bilayer of GaSe-type GaInS2 (S-Ga-In-S from the bottom) on PtSe2 in AbC AccA stacking, stacking notation starts at the bottom, capitals mark anions, common in-plane lattice imposed on the layers | optB86b-vdW (remark: not checked against measurements) | E_VBM − E_vac (top side): -5.963 eV | conduction-band minimum (CBM) measured from the upper-surface vacuum level: -4.705 eV
AbbA BcA ZrSSe/GaSe bilayer, ZrSSe on top with its Se plane facing GaSe, then Zr, then S, stacking notation starts at the bottom, capitals mark anions, common in-plane lattice imposed on the layers | rev-vdW-DF2 (remark: not checked against measurements) | E_VBM − E_vac (top side): -5.923 eV | conduction-band minimum (CBM) measured from the upper-surface vacuum level: -5.308 eV
bilayer of H-WSTe (S-W-Te from the bottom) on H-WSTe (Te-W-S from the bottom) in AbA CbC stacking, stacking sequence read from the bottom up, capital letters denote anions | rev-vdW-DF2 (remark: not checked against measurements) | E_VBM − E_vac (top side): -3.757 eV | conduction-band minimum (CBM) measured from the upper-surface vacuum level: -3.357 eV
monolayer CuSbP₂Se₆ in the CuInP₂S₆ structure, relaxed from a polar start, dipole pointing up | HSE06 on r²SCAN+rVV10 geometries (remark: not checked against measurements; another form is lower than the polar one) | vacuum-aligned VBM (top-side vacuum, at fractional distance 0.57 from Γ to M): -5.737 eV | conduction band minimum at Γ relative to the top vacuum level: -3.756 eV
monolayer MgBr₂ on monolayer ZrSe₂ in antiparallel AbC BaC stacking, stacking notation starts at the bottom, capitals mark anions, common in-plane lattice imposed on the layers | r²SCAN+rVV10 (remark: not checked against measurements) | VBM at Γ relative to the vacuum level above: -5.940 eV | fraction of the VBM probability density in layer 1 from the bottom: 100 % | fraction of the VBM probability density in layer 2 from the bottom: 0.00 % | E_CBM(M) − E_vac (top side): -5.075 eV | layer 1 character of the conduction-band minimum (bottom layer = 1): 100 % | layer 2 character of the conduction-band minimum (bottom layer = 1): 0.00 %
antiparallel CdCl₂/GaSe heterobilayer with AbbA BaC stacking (CdCl₂ on top), stacking notation starts at the bottom, capitals mark anions, common in-plane lattice imposed on the layers | HSE06 on r²SCAN+rVV10 geometries (remark: not checked against measurements) | valence band edge Ev relative to the upper vacuum level (at fractional position 0.21 along the line from Γ to K): -6.235 eV | fraction of the VBM probability density in layer 1 from the bottom: 97 % | fraction of the VBM probability density in layer 2 from the bottom: 3 % | conduction band minimum at Γ relative to the top vacuum level: -3.579 eV | layer 1 character of the conduction-band minimum (bottom layer = 1): 58 % | layer 2 character of the conduction-band minimum (bottom layer = 1): 42 %
bilayer of α-In2Se3-type Al2Se3 (fourfold side down) in AbBcA BcCaB stacking, stacking sequence read from the bottom up, capital letters denote anions | LDA (remark: not checked against measurements; rough, as the gap is nearly or fully closed) | E_VBM − E_vac (top side): -6.627 eV | conduction-band minimum (CBM) measured from the upper-surface vacuum level: -6.576 eV
monolayer GaSe-type InS on a polar monolayer of α-In2Se3-type In2S3, 1×1 on 1×1 cells, the polar layer strained to fit, the polar layer's dipole away from GaSe-type InS, which lies on its sixfold side | rev-vdW-DF2 (remark: not checked against measurements) | E_VBM − E_vac (top side): -6.444 eV | conduction-band minimum (CBM) measured from the upper-surface vacuum level: -5.880 eV